{"compound": "NbSi2", "space_group": "P6222", "system": "dissolved Ni, rich limits set by the pure elements or spontaneous vacancies, ignoring other compounds", "method": "PBEsol on r2SCAN geometries", "remark": "not checked against measurements", "equilibrium activation energy of diffusion as an interstitial, from its most stable site (Nb-rich) [eV]": 2.99, "equilibrium activation energy of diffusion as an interstitial, from its most stable site (Si-rich) [eV]": 2.74}
{"compound": "tantalum hemicarbide", "space_group": "P-3m1", "system": "Mg in solid solution, chemical potentials bounded by the elemental phases or spontaneous vacancy formation, competing compounds not considered", "method": "optB86b-vdW on r2SCAN geometries", "remark": "not checked against measurements", "equilibrium activation energy of diffusion as an interstitial, from its most stable site (Ta-rich) [eV]": 7.66, "equilibrium activation energy of diffusion as an interstitial, from its most stable site (C-rich) [eV]": 8.65}